{"compound": "gaseous GeEt3", "system": "name: triethylgermanium", "method": "ωB97M-V//ωB97X-D3(BJ)", "remark": "not checked against measurements", "vertical ionization energy [eV]": 6.99, "AIE [eV]": 6.02, "EA_vert [eV]": 0.58, "adiabatic electron affinity [eV]": 1.32, "negative-ion vertical detachment energy [eV]": 1.80}
{"compound": "NH2/NH-terminated amorphous Si3N4 (4.3 NH2/nm², 4.3 NH/nm²)", "system": "reaction [CHO2]* + Ru(EtCp)2 → EtCp* + [CHO2]Ru(EtCp) (Ru(EtCp)2 = bis(ethylcyclopentadienyl)ruthenium) at a full inhibitor layer of HCOOH (bound by HCOOH + NH2* → CHO2* + NH3; 4.3 per nm²), slab cell with a surface area of 1.16 nm²", "method": "ωB97M-V//r2SCAN+rVV10", "remark": "not checked against measurements; a higher saddle may lie on the way; from a constrained structure, not a true saddle; its edge-sharing tetrahedra may be unusually reactive; one patch of a glass that a learned potential made; the slab has a lower form", "transition-state energy referenced to the reactants at infinite separation [eV]": 3.38, "E_TS − E_IS, with the adsorbed state as initial state (IS) [eV]": 4.61}
{"compound": "a-InGaZnO4 (low density, 5.53 g/cc)", "system": "Zn atom (bonded to 4 O and 1 H; to 4 O without the defect; 1.81 Å from the defect) at an O vacancy holding two H (charge 0; as two H on metals; the missing O was bonded to 3 In and 1 Ga; nearest metals Ga at 1.9 Å, In at 2.3 Å, In at 2.4 Å, In at 2.8 Å and In at 3.6 Å)", "method": "HSE06 on r2SCAN geometries", "remark": "such values missed their lab check; a learned potential made the glass; includes a lasting rearrangement of the glass; the sign means little, as η is near 1", "nuclear quadrupole coupling constant C_Q of ⁶⁷Zn [MHz]": 7.1}
{"compound": "hydroxylated wurtzite ZnO(0001) surface with 5.6 OH per nm² in bridge sites", "system": "surface Zn atom (bonded to 4 O; 1.2 Å below the adsorbate-free surface's top heavy atom; one of 4 alike) beside reacted SiMe3Cl (split into C3H9Si (on O) and Cl (on Zn)), at a coverage of 0.92/nm²", "method": "HSE06 ΔSCF on r2SCAN+rVV10 geometries", "remark": "its lab check passed, but had no case like this; the slab has an unscreened polarization field; the slab's own field lowers the top's lines by roughly 0.2 eV against the substrate's; other products may be lower", "ΔBE(Zn 2p3/2) vs. the substrate peak [eV]": 0.47}
{"compound": "*CH2CHCH2 + *O → *CH2CCH2 + *OH on Mo(321)", "method": "optB88-vdW//rev-vdW-DF2", "remark": "not checked against measurements", "reaction energy E_rxn, non-interacting separate adsorbates [eV]": 0.81}
{"compound": "clean Ru(0001) surface", "system": "HfCl4 adsorbed on a full inhibitor layer of aniline (bound by aniline → C6H6N* + ½ H2; 1.9 per nm²), less one molecule per cell,, lateral cell area 1.57 nm², under 10 Pa of gas", "method": "transition-state theory on optB88-vdW//r2SCAN+rVV10", "remark": "not checked against measurements; with estimated vibrations", "log10 θ_mol,eq (fractional, non-reactive) at 250 °C": 0.0}
{"compound": "α-cristobalite SiO2(101) surface with 4.9 Si-CH3 groups per nm²", "system": "Al atom (bonded to 3 Cl, and to O of the surface) of intact adsorbed AlCl3, at a coverage of 0.61/nm²", "method": "PBEsol ΔSCF on r2SCAN+rVV10 geometries", "remark": "not checked against measurements", "XPS chemical shift of Al 2p3/2 vs. Al bonded to 3 Cl in AlCl3(g) [eV]": -2.46}
{"compound": "NbSi2", "space_group": "P6222, #180", "method": "RPBE on rescaled r2SCAN geometries", "remark": "not checked against measurements", "bulk ballistic G/A along [10-10] (T = 300 K) [×10¹⁵ S/m²]": 0.342}
{"compound": "fluorine incorporated in place of oxygen in an amorphous In-Ga-O network (In-to-Ga ratio of 1 to 5)", "method": "HSE06 (relaxed in HSE06)", "remark": "a learned potential made the glass; not checked against measurements; some of its traps are shallow in r2SCAN, and may ionise in a larger cell", "σ of ε(+1/-1) over sites [eV]": 0.27}
{"compound": "direct dissociation of CH* to adsorbed C and adsorbed H over Pt(111)", "method": "rev-vdW-DF2", "remark": "not checked against measurements", "reaction energy E_rxn, non-interacting separate adsorbates [eV]": 0.46}
{"compound": "Ru2Al3", "space_group": "I4/mmm, #139", "method": "r2SCAN+rVV10 on rescaled r2SCAN geometries", "ΔE_f [eV per atom]": -0.76}
{"compound": "a-In–Ga–Zn–O with cation ratio In:Ga:Zn = 4:2:3", "system": "O atom (bonded to 3 Ga at 1.86 to 1.94 Å), melt-quench model no. 3, without defects", "method": "r2SCAN with semicore states", "remark": "such values missed their lab check; a learned potential made the glass", "C_Q (e²qQ/h) of ¹⁷O [MHz]": 4.40}